a mean-field microkinetic model on r²SCAN+rVV10//rev-vdW-DF2 (worse than guessing on published processes) predicts that thermal ALD of Rh on Rh(111) using RhH(CO)₄ and O₃ (doses: 10 Pa for 2 s then 100 Pa for 10 s, with 5 s purges) (remark: this model missed its lab check; the model has no sink for the precursor's carbon, so any that stays limits growth; the slab's lower magnetic state isn't used; self-limited growth) has a net Rh growth per cycle (100 °C) of 5.1 atoms/nm².